Computed values

Calculations on PdPt2Ni5 (Cmmm, #65) with DFT-r2SCAN (remark: doubtful: it includes the strain energy of another functional's geometry) yield an energy relative to the composition-weighted average of Pt3Ni5 and Pd3Ni5 in their Cmmm forms of -10.40 meV/atom.
With DFT-r2SCAN, we obtain for the (0001) surface plane of Nb4W3 (R-3m, #166) (19.4 Å thick film) an E_surf of 3.30 J m-2.
Calculations on the (110) surface of ZrAu2 (I4/mmm) (7.5 Å film) with DFT (LDA) (remark: doubtful: it includes the strain energy of another functional's geometry) yield an E_surf of 1.71 J m-2.
With BLYP, we obtain for LuNiAl2 (Cmcm) a theoretical electronic band gap of 0.00 eV.
With r2SCAN+rVV10, we obtain for Pt3Si (Pnma) a near-Fermi-level density of states (DOS, window half-width ≈ 0.4 eV) of 0.298 states/eV per atom.
Calculations on the (001) surface plane of V4AgTe8 (F-43m, #216) (16.3 Å thick film) with DFT-r2SCAN yield an E_vac − EF of 5.20 eV.
With DFT-r2SCAN, we obtain for Sc5Co (C2/m) a length of lattice vector a of 11.08 Å, a length of lattice vector b of 3.275 Å, a c lattice constant of 7.682 Å, a mass density of 3.645 g/cm³, a mean nearest-neighbour distance of 2.764 Å and an angle between the a and c axes of the conventional cell of 111.9 deg.
Calculations on a neutral missing Pt atom (v(Pt)) (site 1 of 4) in Sr3YPt8 (Cm, #8) (36-atom cell, chemical potentials of the pure elements) with DFT-PBEsol yield a formation enthalpy of 2.34 eV.
With r2SCAN+rVV10, we obtain for a substitutional Ni impurity at the Pt site (Ni(Pt)) in LuPtAs (P6_3/mmc, #194) (1 in every 12 substituted) a substitution energy E_sub of 0.51 eV.
Calculations on a substitutional N impurity at the C site (N(C)) (site 6 of 6) in ordered Ge1.5Si2.5C3 (P1, #1) (1 in every 12 substituted) with mBEEF (remark: doubtful: it includes the strain energy of another functional's geometry) yield a substitution energy E_sub of 0.03 eV.
Calculations on a neutral Ir-on-Mg antisite (Ir(Mg)) in Mg3Y3IrAgCu (P3, #143) (27-atom cell, chemical potentials of the pure elements) with DFT-r2SCAN yield a formation enthalpy of -0.34 eV.
With DFT-HSE06, we obtain for the (11-20) surface plane of InAl3N2P2 (P3m1, #156) (7.0 Å thick film) an electron affinity of 3.77 eV.
With r2SCAN+D4, we obtain for a neutral Cd-on-Zn antisite (Cd(Zn)) (site 4 of 4) in Mg3CdZn4S8 (P3m1, #156) (64-atom cell, chemical potentials of the pure elements) (remark: doubtful: it includes the strain energy of another functional's geometry) a formation enthalpy of 0.32 eV.
Calculations on the (10-10) surface plane of Pd7Ag2 (P-31m, #162) (8.3 Å thick film) with DFT-HSE06 yield an E_vac − EF of 4.55 eV.
With DFT-PBEsol, we obtain for MgSc2Hf (R-3m, #166) a bulk modulus K of 59 GPa.
Calculations on Ti4Ru5Ge (P4/mmm, #123) with DFT-HSE06 (remark: doubtful) yield a near-Fermi-level density of states (DOS, window half-width ≈ 0.2 eV) of 0.129 states/eV per atom.
With MACE-MPA-0 (machine-learned potential), we obtain for the (101) surface plane of Sc4ZrNi5 (P4/mmm, #123) (9.2 Å thick film) an E_surf of 1.61 J m-2.
With DFT-HSE06, we obtain for a substitutional vanadium impurity at the La site in rhombohedral LaAlO3 (1 in every 8 substituted) (remark: doubtful: it includes the strain energy of another functional's geometry) a substitution energy E_sub of 4.24 eV.
Calculations on a neutral missing Rh atom (v(Rh)) (7-fold site) in Sr3Rh7Cu2 (C2/m, #12) (36-atom cell, chemical potentials of the pure elements) with PET-MAD-S 1.6 (machine-learned potential) yield a formation enthalpy of 1.38 eV.
With DFT-PBEsol, we obtain for the (100) surface of Si7C (I-42m) (10.3 Å film) an ionisation energy of 4.77 eV.
With DFT-r2SCAN, we obtain for the (100) surface plane of Ti3Ta (Imm2, #44) (8.4 Å thick film) a theoretical electronic band gap of 0.00 eV. In the lab, bulk Ti3Ta (phase not stated) shows a band gap of 0 eV (a metal, no gap).
With DFT-r2SCAN, we obtain for a substitutional Au impurity at the Ir site (Au(Ir)) in CrIr3 (Pm-3m, #221) (1 in every 24 substituted) a near-Fermi-level density of states (DOS, window half-width ≈ 0.4 eV) of 0.710 states/eV per atom, a near-EF spin polarization of 34.12 % and a maximum site-projected spin moment of 2.562 μB.
With optB88-vdW, we obtain for the (110) surface plane of Y3Au4Ga2 (C2/m, #12) (8.2 Å thick film) an E_vac − EF of 3.81 eV.
Calculations on the (100) surface plane of Ca2Pd2Bi (P4/mbm, #127) (11.6 Å thick film) with r2SCAN+rVV10+SOC yield an E_surf of 0.99 J m-2.